Computed values

CaRhN (P4/mmm); r2SCAN-L; N(E) within ~0.2 eV of EF: 0.461 states/eV per atom; mean magnitude of the group velocity on the Fermi surface: 6.310 10⁵ m/s
ordered ZnS0.25Se0.5Te0.25 (Pmm2); optB86b-vdW (remark: doubtful: it includes the strain energy of another functional's geometry); E_form: -0.6 eV/atom